Computed values

## BaBiGaO4 (P2_1/m)
r²SCAN results
RMS atomic displacement (Ba, a axis, 298 K): 0.103 angstrom
root mean square displacement (RMSD) of Ba along the crystallographic b axis at 298 K: 0.134 angstrom
rms vibrational amplitude of barium in the c direction at 298 K: 0.098 angstrom
RMS atomic displacement (Bi, a axis, 298 K): 0.114 angstrom
root mean square displacement (RMSD) of Bi along the crystallographic b axis at 298 K: 0.127 angstrom
rms vibrational amplitude of bismuth in the c direction at 298 K: 0.101 angstrom

## mawbyite (PbFe2(AsO4)2(OH)2)
r²SCAN+U results
RMS atomic displacement (Pb, a axis, 298 K): 0.117 angstrom
root mean square displacement (RMSD) of Pb along the crystallographic b axis at 298 K: 0.112 angstrom
rms vibrational amplitude of lead in the c direction at 298 K: 0.113 angstrom
RMS atomic displacement (Fe, a axis, 298 K): 0.087 angstrom
root mean square displacement (RMSD) of Fe along the crystallographic b axis at 298 K: 0.071 angstrom
rms vibrational amplitude of iron in the c direction at 298 K: 0.088 angstrom

## K2MnU3O11 (R-3c)
r²SCAN+U results
rms vibrational amplitude of oxygen in the c direction at 298 K: 0.102 angstrom
O RMS displacement ⊥ c at 298 K: 0.095 angstrom

## In2CrF5 (P-1)
r²SCAN+U+rVV10 results
RMS atomic displacement (In, a axis, 298 K): 0.162 angstrom
root mean square displacement (RMSD) of In along the crystallographic b axis at 298 K: 0.161 angstrom
rms vibrational amplitude of indium in the c direction at 298 K: 0.177 angstrom
RMS atomic displacement (Cr, a axis, 298 K): 0.101 angstrom
root mean square displacement (RMSD) of Cr along the crystallographic b axis at 298 K: 0.087 angstrom
rms vibrational amplitude of chromium in the c direction at 298 K: 0.113 angstrom

## Li2NbO3 (C2/m)
r²SCAN results
RMS atomic displacement (Li, a axis, 298 K): 0.155 angstrom
root mean square displacement (RMSD) of Li along the crystallographic b axis at 298 K: 0.128 angstrom
rms vibrational amplitude of lithium in the c direction at 298 K: 0.147 angstrom
RMS atomic displacement (Nb, a axis, 298 K): 0.057 angstrom
root mean square displacement (RMSD) of Nb along the crystallographic b axis at 298 K: 0.057 angstrom
rms vibrational amplitude of niobium in the c direction at 298 K: 0.069 angstrom

## SrGa2SnO6 (R-3)
r²SCAN results
rms vibrational amplitude of strontium in the c direction at 298 K: 0.071 angstrom
Sr RMS displacement ⊥ c at 298 K: 0.101 angstrom
rms vibrational amplitude of gallium in the c direction at 298 K: 0.082 angstrom
Ga RMS displacement ⊥ c at 298 K: 0.060 angstrom
rms vibrational amplitude of tin in the c direction at 298 K: 0.082 angstrom
Sn RMS displacement ⊥ c at 298 K: 0.054 angstrom

## Ba3CrZr2O9 (C2/m)
r²SCAN+U results
RMS atomic displacement (Ba, a axis, 298 K): 0.075 angstrom
root mean square displacement (RMSD) of Ba along the crystallographic b axis at 298 K: 0.075 angstrom
rms vibrational amplitude of barium in the c direction at 298 K: 0.076 angstrom
RMS atomic displacement (Cr, a axis, 298 K): 0.056 angstrom
root mean square displacement (RMSD) of Cr along the crystallographic b axis at 298 K: 0.058 angstrom
rms vibrational amplitude of chromium in the c direction at 298 K: 0.058 angstrom

## FeNbO4 (C2/m)
r²SCAN+U results
RMS atomic displacement (O, a axis, 298 K): 0.086 angstrom
root mean square displacement (RMSD) of O along the crystallographic b axis at 298 K: 0.091 angstrom
rms vibrational amplitude of oxygen in the c direction at 298 K: 0.083 angstrom

## Ca2CoSbO6 (P2_1/c)
r²SCAN+U results
RMS atomic displacement (Ca, a axis, 298 K): 0.080 angstrom
root mean square displacement (RMSD) of Ca along the crystallographic b axis at 298 K: 0.079 angstrom
rms vibrational amplitude of calcium in the c direction at 298 K: 0.082 angstrom
RMS atomic displacement (Co, a axis, 298 K): 0.065 angstrom
root mean square displacement (RMSD) of Co along the crystallographic b axis at 298 K: 0.062 angstrom
rms vibrational amplitude of cobalt in the c direction at 298 K: 0.064 angstrom

## MgCrBO4 (Pnma)
r²SCAN+U results
RMS atomic displacement (B, a axis, 298 K): 0.065 angstrom
root mean square displacement (RMSD) of B along the crystallographic b axis at 298 K: 0.062 angstrom
rms vibrational amplitude of boron in the c direction at 298 K: 0.055 angstrom
RMS atomic displacement (O, a axis, 298 K): 0.066 angstrom
root mean square displacement (RMSD) of O along the crystallographic b axis at 298 K: 0.062 angstrom
rms vibrational amplitude of oxygen in the c direction at 298 K: 0.060 angstrom

## SrCaTe4 (P4/nbm)
r²SCAN+rVV10 results
rms vibrational amplitude of strontium in the c direction at 298 K: 0.105 angstrom
Sr RMS displacement ⊥ c at 298 K: 0.117 angstrom
rms vibrational amplitude of calcium in the c direction at 298 K: 0.109 angstrom
Ca RMS displacement ⊥ c at 298 K: 0.121 angstrom
rms vibrational amplitude of tellurium in the c direction at 298 K: 0.119 angstrom
Te RMS displacement ⊥ c at 298 K: 0.111 angstrom

## Sr3Ga2As4 (C2/c)
r²SCAN+rVV10 results
RMS atomic displacement (Sr, a axis, 298 K): 0.105 angstrom
root mean square displacement (RMSD) of Sr along the crystallographic b axis at 298 K: 0.098 angstrom
rms vibrational amplitude of strontium in the c direction at 298 K: 0.127 angstrom
RMS atomic displacement (Ga, a axis, 298 K): 0.097 angstrom
root mean square displacement (RMSD) of Ga along the crystallographic b axis at 298 K: 0.092 angstrom
rms vibrational amplitude of gallium in the c direction at 298 K: 0.098 angstrom